DFT results

We ran r2SCAN on halite (NaCl) and found that its theoretical density is 2.20 g/cm^3, its decomposition energy (negative if stable) is -504 meV per atom and its atomization energy per atom is 3.28 eV atom⁻¹. In experiments on it, the density is 2.16 g/cm³ (300 K) and the cohesive energy is 153 kcal/mol, or 3.32 eV per atom (six-coordinate structure).
When MoK₂Cl₆ in P4/mnc, no. 128 is calculated with r2SCAN+U+rVV10, the theoretical density is 2.75 g/cm^3 and the decomposition energy (negative if stable) is -47 meV per atom.
We ran r2SCAN+rVV10 on KAgF2 in Fd-3m and found that its theoretical density is 4.74 g/cm^3 and its atomization energy per atom is 3.50 eV atom⁻¹.
When GdNaRb₂F₆ in I4/m, no. 87 is calculated with r2SCAN+rVV10, the theoretical density is 4.49 g/cm^3, the decomposition energy (negative if stable) is 24 meV per atom and the atomization energy per atom is 4.81 eV atom⁻¹.
We ran r2SCAN+rVV10 on AgMn₂AsSe in Cm, no. 8 and found that its theoretical density is 5.70 g/cm^3, its decomposition energy (negative if stable) is 145 meV per atom and its atomization energy per atom is 3.58 eV atom⁻¹.
When BaSr3Ag in Amm2 is calculated with r2SCAN, the theoretical density is 3.41 g/cm^3, the atomization energy per atom is 2.13 eV atom⁻¹ and the DOS at EF is 0.76 per eV per atom.
When EuAsO₂I in Cmcm, no. 63 is calculated with r2SCAN, the theoretical density is 6.23 g/cm^3, the decomposition energy (negative if stable) is 99 meV per atom and the atomization energy per atom is 4.26 eV atom⁻¹.
We ran r2SCAN on SnAlNb₆ in Pm-3, no. 200 and found that its theoretical density is 8.10 g/cm^3, its decomposition energy (negative if stable) is 23 meV per atom, its atomization energy per atom is 5.90 eV atom⁻¹ and its DOS at EF is 1.30 per eV per atom.